RPBE//rev-vdW-DF2 run on reaction Ta((CH3)3CN)(N(CH3)2)3(g) + 3 SiH2Cl2(g) → TaSi2(s) + CH3C(CH2)CH3(g) + 2 CH3NCH2(g) + SiCl2(g) + 2 HCN(g) + 9/2 H2(g) + 4 HCl(g) (remark: this method missed its lab check, putting depositions too far uphill) finished: electronic energy change of the reaction, ΔE = 9.63 eV, reaction free energy at 200 °C with each gas at 1 bar = 1.47 eV, reaction free energy at 300 °C with each gas at 1 bar = 0.02 eV, reaction free energy at 400 °C with each gas at 1 bar = -1.43 eV
HSE06 on r2SCAN geometries run on a-In–Ga–Zn–O with cation ratio In:Ga:Zn = 1:3:6, O atom (bonded to 2 In, 1 Ga and 1 Zn; 3.03 Å from the defect) at an O vacancy holding one H (charge +1; as H on metal; the missing O was bonded to 1 In, 2 Ga and 1 Zn; nearest metals Ga at 1.8 Å, Zn at 1.9 Å, In at 2.6 Å, Ga at 2.9 Å and Ga at 3.3 Å) (remark: such values missed their lab check; a learned potential made the glass; includes a lasting rearrangement of the glass; the sign means little, as η is near 1) finished: electric quadrupole coupling constant C_Q of the O-17 nucleus = 4.37 MHz
rev-vdW-DF2 run on P2 adsorbed on the Si-terminated (112) surface of tetragonal WSi2 (remark: the surface itself rearranges) finished: nearest surface Si distance from adsorbate P = 2.23 Å, nearest surface W distance from adsorbate P = 2.60 Å, intra-adsorbate P–P bond length = 2.23 Å
rev-vdW-DF2 run on cyclo[C(CHCH)CHCHCHCHCH]* → cyclo[C(CHCH)CCHCHCHCH]* + H* on Mo(321) (remark: not checked against measurements) finished: ΔE_r (each adsorbed species calculated separately) = -0.20 eV
r²SCAN run on non-crystalline InGaZnO4, 10 non-hydroxyl O atoms (those within 4 Å of the defect) at interstitial H (charge -1; as a hydroxyl; nearest metals Zn at 2.3 Å, Zn at 2.5 Å, Zn at 2.6 Å, In at 2.7 Å and Ga at 3.3 Å) (remark: not checked against measurements; a learned potential made the glass; it may ionize in a larger cell; metals trap two of the electrons, and in HSE06 such forms are almost never as stable as charge +1; without the cell's charged background, about 0.2 eV higher per unit of positive charge) finished: initial-state ⟨E_B(defect) − E_B(no defect)⟩ for the O 1s level of the same atoms = 0.08 eV
r²SCAN run on Σ89 (850)[001] symmetric tilt grain boundary in fcc Ir (remark: not checked against measurements) finished: work of separation W_sep to relaxed, clean crystal surfaces = 4.58 J m-2, work of separation of the perfect crystal along the grain boundary planes = 6.60 J m-2
HSE06 run on monoclinic (P21/c) HfO2 with Y on 6.25% of the cation sites, Gd on 6.25% of the cation sites and compensating vacancies on 3.12% of the O sites, stress-free, one quasi-random Hf28Y2Gd2O62 cell (remark: not checked against measurements; 4f levels left out) finished: computed E_gap (counting any defect levels) = 5.32 eV
ωB97M-V//r2SCAN+rVV10 run on fluorinated wurtzite ZnO(10-10) with 11.9 F/nm², ligand transfer F* + Zn(CH3)2 → CH3* + ZnF(CH3), which hands CH3 to a top Zn atom (originally bonded to 4 F and 1 O), 1.34 nm² supercell (remark: not checked against measurements; the surface is metastable, as it has a lower form) finished: reaction energy from the separated reactants to the separated products, in the surface's lowest form found = 0.34 eV
rev-vdW-DF2 run on the reaction Cu(acac)2* → Cu(acac)* + acac* on Al-terminated θ-CuAl2(001), acac: acetylacetonate (remark: this method puts whole depositions too far uphill; a bond is so stretched that an adsorbate may be little more than its pieces; the surface itself rearranges) finished: ΔE_r (each adsorbed species calculated separately) = -1.70 eV
HSE06 run on diamond cubic Si in Fd-3m, Sb on Si's site next to interstitial C, charge 0, spin 1/2, about Cs symmetry, nucleus: Si with 1 C at 1.77 Å, 2 Si at 2.31 Å and 1 Sb at 2.67 Å, 2.74 Å from the atom with the most spin finished: ∫(ρ↑ − ρ↓) dV over the atom's Voronoi cell = 0.020 electrons, atomic s spin population ρ_s (PAW sphere) = 0.003 electrons, spin-up minus spin-down p occupation in the atom's PAW sphere = 0.001 electrons, N_d↑ − N_d↓ in the atom's PAW sphere = 0.004 electrons
r2SCAN-D4//ωB97X-D3(BJ) run on dissociative ionization of gas-phase BCl2(AsH3) by electron impact to give BCl(AsH3)⁺ + Cl + 2e⁻ (remark: not checked against measurements) finished: E_th (thermochemical, 0 K) = 11.23 eV
transition-state theory on r2SCAN+rVV10 run on amorphous Al2O3 with 7.2 OH per 100 Å² of surface, tetrakis(dimethylamido)hafnium adsorbed on a full inhibitor layer of butylphosphonic acid (bound by BuPO3H2 + OH* → PC4H10O3* + H2O; 5.4 per nm²), 1.11 nm² supercell, gas pressure 10 Pa (remark: not checked against measurements; one patch of a glass that a learned potential made; the reference layer relaxed to a lower form; the slab has a lower form; with estimated vibrations) finished: log10 of the equilibrium site occupancy (fraction of sites) by the intact molecule at 250 °C, neglecting reactions = -9.7
r2SCAN-D4//ωB97X-D3(BJ) run on gas-phase ion-pair formation e⁻ + AlMe(NH2)2 → Al(NH2)2⁺ + CH3⁻ + e⁻ (remark: not checked against measurements) finished: E_th (thermochemical, 0 K) = 10.24 eV
ωB97M-V/C-PCM//B3LYP-D4 run on F⁻-induced scission of the Y–O bond of Y(OH)2(H2O)-OSi(OH)3 (a model cluster for Y silicate) in water, 3 additional explicit water molecules, 1 M etchant, pathway in which the metal first binds the incoming group (remark: this method missed its lab check; in ωB97M-V/SMD it lies below a neighboring minimum, so is no barrier from that side; the vibrations don't confirm a saddle; includes the metal's uptake of water; the metal may hold too few waters; forms with a further bridge, which can be much lower, were left out) finished: free energy at 25 °C of the third activated complex (cleavage of the Y-O bond) with the separated reactants taken as zero = -71.0 kJ mol⁻¹
rev-vdW-DF2//r2SCAN+rVV10 run on W (110), bare, reaction MoF6 → MoF5* + F* at a full inhibitor layer of acetylacetone (enol) (bound by Hacac → C5H7O2* + ½ H2; 2.7 per nm²), less one molecule per cell,, surface cell area 1.48 nm² (remark: not checked against measurements) finished: energy change of reaction from isolated reactants to adsorbed products = -4.00 eV
optB88-vdW//r2SCAN+rVV10 run on amorphous MoO3 with 4.1 OH per nm² (a model of molybdenum's native oxide), reaction O-H* + Hf(NMe2)4 → O-Hf(NMe2)3* + HNMe2 (Hf(NMe2)4 = tetrakis(dimethylamido)hafnium), 1.46 nm² cell (remark: not checked against measurements; a structure isn't fully relaxed; its electronic state is in doubt; one patch of a glass that a learned potential made; the path was followed in a higher electronic state) finished: energy change of reaction from isolated reactants to adsorbed products = -3.23 eV, by-product desorption energy = 1.42 eV